Simulation summary

With DFT-r2SCAN, we obtain for RbVTeO6 (P21) a static dielectric constant of 22.2. With DFT-r2SCAN, we obtain for alpha-NaNH2 (Fddd) a static dielectric constant of 5.0. With r2SCAN+rVV10, we obtain for monoclinic BeCdSi$_{2}$As$_{4}$ (Pc, monoclinic) a static dielectric constant of 12.0. With DFT-HSE06, we obtain for Ca2ScAsO6 (R-3) a static dielectric constant of 27.9. Calculations on RaHfS3 (I4/mcm) with DFT-r2SCAN yield a static dielectric constant of 59.6. Calculations on PtZrSe4 (P-3m1) with r2SCAN+rVV10 yield a static dielectric constant of 29.1. Calculations on tetragonal barium lanthanum beryllium oxide BaLa$_{2}$BeO$_{5}$ (I4/mcm, tetragonal) with DFT-PBEsol yield a static dielectric constant of 26.0. With r2SCAN+rVV10, we obtain for PdSiSe (P213) a static dielectric constant of 31.0. With DFT-r2SCAN, we obtain for rhombohedral GaSi$_{2}$As (R3m, rhombohedral) a static dielectric constant of 12.5. With DFT-r2SCAN, we obtain for tetragonal barium gold oxide BaAu$_{2}$O$_{4}$ (I4$_{1}$/a, tetragonal) a static dielectric constant of 10.1. Calculations on tetragonal hafnium(IV) sulfide (P4$_{2}$/mnm, tetragonal) with r2SCAN+rVV10 yield a static dielectric constant of 45.1. When HfS2 (CdI2 type, P-3m1) is measured, the static permittivity is 20.5 (in the basal plane, 298 K, infrared reflectance). With DFT-r2SCAN, we obtain for orthorhombic CsSrAsO$_{4}$ (Cmcm, orthorhombic) a static dielectric constant of 11.3. With DFT-r2SCAN, we obtain for cubic potassium uranium titanium oxide K$_{2}$UTiO$_{6}$ (Fm$\bar{3}$m, cubic) a static dielectric constant of 99.4. Calculations on Pb3Bi2Se6 (R-3m) with r2SCAN+rVV10 yield a static dielectric constant of 85.5. Calculations on cubic Na$_{4}$Si$_{3}$B$_{3}$O$_{12}$Cl (P$\bar{4}$3n, cubic) with r2SCAN+rVV10 yield a static dielectric constant of 5.6. With DFT-r2SCAN, we obtain for hexagonal potassium sodium zinc phosphide K$_{2}$NaZn$_{3}$P$_{3}$ (P$\bar{6}$2m, hexagonal) a static dielectric constant of 12.2. Calculations on orthorhombic SiSeS (I2$_{1}$2$_{1}$2$_{1}$, orthorhombic) with DFT-r2SCAN yield a static dielectric constant of 7.5. Calculations on RhReAs2Te2 (P21) with r2SCAN+rVV10 yield a static dielectric constant of 31.6. With r2SCAN+rVV10, we obtain for monoclinic rubidium bromide RbBr$_{2}$ (C2/m, monoclinic) a static dielectric constant of 7.9. Calculations on rhombohedral thallium lead fluoride TlPbF$_{3}$ (R3c, rhombohedral) with DFT-HSE06 yield a static dielectric constant of 20.8. With r2SCAN+rVV10, we obtain for cubic Tl$_{2}$BrCl (Fm$\bar{3}$m, cubic) a static dielectric constant of 39.7. With DFT-r2SCAN, we obtain for rhombohedral lithium titanium tungsten oxide Li$_{2}$TiWO$_{6}$ (R3, rhombohedral) a static dielectric constant of 21.3. Calculations on Li3NbO4 (P-43m) with DFT-r2SCAN yield a static dielectric constant of 6.3. As measured, Li3NbO4 (phase not stated) has a static permittivity of 15.8 (ceramic, at microwave frequency, sintered at 930 °C for 2 h). With DFT-r2SCAN, we obtain for tetragonal barium calcium lead fluoride Ba$_{2}$CaPbF$_{8}$ (I4/mmm, tetragonal) a static dielectric constant of 14.7.